DFT results

With GGA-PBEsol, we obtain for ordered NiP<sub>0.5</sub>As<sub>0.5</sub> in No. 187 (+1% biaxial strain in the (0001) plane) (remark: without LO-TO splitting) a highest optical phonon frequency at Γ of 321 1/cm.

Calculations on ordered Ta<sub>0.5</sub>Nb<sub>0.5</sub>Al<sub>2</sub> in No. 3 with PET-MAD-S 1.6 (machine-learned potential) (remark: without LO-TO splitting) yield a highest optical phonon frequency at Γ of 354 1/cm.

Calculations on InBN<sub>2</sub> in No. 187 with vdW-DF (remark: doubtful: it relaxed to a cell whose proportions differ from the given one's by over 8%) yield a ΔE<sub>f</sub> of 1.0 eV per atom.

With revPBE, we obtain for silicon carbide in No. 156 (remark: doubtful: it includes the strain energy of another functional's geometry) a ΔE<sub>f</sub> of 0.5 eV per atom. In the lab, SiC (β, cubic, F-43m) shows a formation enthalpy of -65 kJ/mol (298 K).

With GGA-PBE, we obtain for an atomically thin sheet of MoNbTe<sub>4</sub> an E<sub>vac</sub> − E<sub>F</sub> of 4.8 eV.

Calculations on ordered LiAl<sub>0.5</sub>In<sub>0.5</sub>I<sub>3</sub> in No. 225 with PET-OMat-S (machine-learned potential) yield a ΔE<sub>f</sub> of -0.7 eV per atom.

With GGA-PBEsol, we obtain for fcc aluminum (-1% uniaxial strain along [111]) an electronic DOS in a window of about ±0.2 eV centered on the Fermi energy of 0.388 states/eV per atom, an avg. Fermi velocity v<sub>F</sub> of 14.84 10⁵ m/s, an E<sub>strained</sub> − E<sub>unstrained</sub> of 0.434 meV per atom and a uniaxial tensile stress (negative in compression) of -1.083 GPa.

Calculations on In<sub>2</sub>NP in No. 115 with MACE-MPA-0 (machine-learned potential) yield a ΔE<sub>f</sub> of 0.0 eV per atom.